With r²SCAN, we obtain for substitutional Mg on the Si sublattice at the (211) twin boundary in C11b WSi₂ (solute at its minimum-energy site, area per solute 0.85 nm²) a nearest Si neighbour distance from the Mg solute of 2.55 Å, a nearest W neighbour distance from the Mg solute of 2.76 Å, a Bader charge of the Mg solute of 1.61 e and a V_Voronoi of the Mg solute of 15.8 Å³.
With r2SCAN with a full core hole, we obtain for an O atom (neighbours Ga at 1.89 Å (which has 5 O), Ga at 1.91 Å (5 O), In at 2.11 Å (5 O)) in amorphous oxide of In and Ga in the atomic ratio 1:2 (defect-free quenched configuration #5, spectral broadening 1 eV, measured ZnO peak used as the energy calibration standard) (remark: not checked against measurements; a learned potential made the glass) an O K-edge absorption cross section at the 1st of 2 peaks of 0.96 Mb and an O K-edge XAS intensity at the top of peak 2 of 2 (as a cross section) of 0.86 Mb.
With transition-state theory on PBEsol with r2SCAN+rVV10's prefactor, we obtain for an isolated Na adatom on Au(100) (remark: the same calculation in r2SCAN+rVV10 missed its lab check on barriers; the prefactor is assumed, and may be tenfold off) a surface exchange rate per path for the adatom at 25 °C of 0.056 s⁻¹, a surface exchange rate per path for the adatom at 100 °C of 31 s⁻¹, a surface exchange rate per path for the adatom at 250 °C of 43000 s⁻¹ and a surface exchange rate per path for the adatom at 400 °C of 2.3e+06 s⁻¹.
Calculations on an O atom (bonded to 1 In, 1 Ga and 2 Zn; 3.47 Å from the defect) at an O vacancy (charge +2; the missing O was bonded to 1 In, 2 Ga and 1 Zn; nearest metals Zn at 2.2 Å, Ga at 2.3 Å, Ga at 2.3 Å, In at 2.5 Å and Ga at 3.3 Å) in amorphous In-Ga-Zn-O (In:Ga:Zn = 2:3:1) with HSE06 on r2SCAN geometries (remark: such values missed their lab check; a learned potential made the glass; includes a lasting rearrangement of the glass) yield a ¹⁷O QCC (C_Q) of -1.95 MHz.
With PBEsol on r2SCAN+rVV10 geometries, we obtain for a shorted capacitor of polar (Pca21) HfO2 (001) between C-ended TaC(111) electrodes (8 cation planes thick, rock-salt TaC strained to fit the film, single domain, polarization counted from cubic fluorite) (remark: the same calculation in HSE06 missed its lab check; an electrode reconstructed; an interface reacted) an electron barrier height for polarization directed toward the interface of 3.11 eV and a Φ_p (P pointing toward the interface) of 1.40 eV.
Calculations on the reaction Si-CH3 + CH3OH → Si-OCH3 + CH4 of one molecule with one Si-CH3 bond in amorphous hydrogenated silicon carbide (a-SiC:H) containing 42 at.% hydrogen (Si₄₀C₄₄H₆₀ model) (single typical site, bond length 1.86 Å, first shell of target Si: 4 C, of leaving C: 3 H and 1 Si, angles to the bond at C: 107°, 113°, 114°) with rev-vdW-DF2 on r2SCAN+rVV10 geometries (remark: not checked against measurements; the glass is a bond-switching model) yield a pre-reactive complex energy relative to the separated reactants (free molecule and empty glass) of 0.36 eV.
Calculations on amorphous gallium zinc oxide (1:1 Ga:Zn) with one O replaced by Cl (O site, pre-defect bonds 1.86/1.87 Å to Ga and 1.93 Å to Zn, E_F = E_C, vs. ½Cl₂ and ½O₂) with DD-PBE0 (remark: a learned potential made the glass; not checked against measurements; one site in one model; the ion has left its site, so it's more like an interstitial near a neutral vacancy) yield a charged-state formation energy (q = -1) of 1.97 eV.
With PBEsol, we obtain for Nb on Mo's site at the ⟨100⟩ edge dislocation in Mo in Im-3m (Burgers vector ⟨100⟩, line along ⟨011⟩, glide plane (011), one defect per 8.9 Å of line) a distance between Nb and its closest neighboring atom in the bulk of 2.73 Å and a net charge on the niobium atom from Löwdin population analysis, in the bulk of 0.05 e.